Calculated properties

r2SCAN+rVV10 gives ordered PtSe1.5Te0.5 [#10] a calculated band gap of 0.00 eV.

HSE06+D3 gives Li2HfCl6 (lithium hafnium chloride) [#148] a calculated minimum direct band gap of 5.698 eV.

HSE06 gives In substituting for Si (11-fold site) in Ni2Si [P-62m] (1 in 9) (remark: doubtful: it relaxed to a cell whose proportions differ from the given one's by over 8%) a substitutional energy of 1.82 eV.

N12 gives an antimony-for-selenium substitution (Sb_Se) (site 1 of 5) in ordered CdSe0.625Te0.375 [#6] (1 in 10) (remark: doubtful: it includes the strain energy of another functional's geometry) a substitutional energy of 2.06 eV.

PBEsol predicts that an indium-for-aluminum substitution (In_Al) in intermetallic YSc2Al [#99] (1 in 8) has a substitutional energy of -0.13 eV.

HSE06 predicts that the neutral titanium vacancy (V_Ti) in intermetallic TiIr5 [#65] (36-atom cell, Ir-rich) (remark: doubtful: it includes the strain energy of another functional's geometry) has a defect formation enthalpy ΔHf of 2.69 eV.

HSE06 gives the intermetallic FeCo3(100) surface [#139] (3.5 Å film) (remark: doubtful: it includes the strain energy of another functional's geometry) a surface energy of 1.99 J/m^2.

r2SCAN predicts that Sn substituting for Si in Y4SiPTe2 [P2/m] (1 in 4) has an a-axis length of 7.284 Å, a lattice constant b of 4.203 Å, a unit-cell parameter c of 7.482 Å, an average of the 6 shortest interatomic distances from the doping site of 2.975 Å and a relative variation of the volume per atom of 1.306 %.

LDA gives an antimony-for-tellurium substitution (Sb_Te) (site 2 of 2) in ZrTe2 (zirconium telluride) [#186] (1 in 16) (remark: doubtful: it includes the strain energy of another functional's geometry) a substitutional energy of 1.17 eV.

SCAN+rVV10 gives Cd4FeOSe4 [#82] a magnetic moment per atom of 0.40 μB/atom.

HSE06+D3 gives a freestanding sheet of PoHgSe2 [#12] (3 layers) an ionization potential of 5.32 eV.

PBEsol gives Ca4ZnO5 (calcium zinc oxide) [#79] a lowest zone-center optical phonon frequency (negative if imaginary) of 101.8 cm^-1.

GFN1-xTB (tight binding) gives an arsenic-for-germanium substitution (As_Ge) (site 2 of 13) in ordered Ge6.5Si0.5C [#1] (1 in 26) a calculated E_LUMO − E_HOMO of 0.000 eV.

PBEsol gives MgV4GaC2 (magnesium vanadium gallium carbide) [#187] a density of states N(E) averaged over approximately EF ± 0.2 eV of 0.538 states/eV per atom, a Voigt–Reuss–Hill shear modulus of 108.9 GPa, a VRH Young's modulus of 263.5 GPa, an elastic modulus C11 of 319.2 GPa, an elastic modulus C12 of 67.91 GPa and an elastic modulus C13 of 81.29 GPa.

PBEsol gives the intermetallic AgCu2Al(110) surface [#99] (10.9 Å film) a surface energy of 1.28 J/m^2.

mBJ gives BeCdGe2As4 [I-4] a direction-averaged hole mass mh (harmonic mean) of 0.194 mₑ.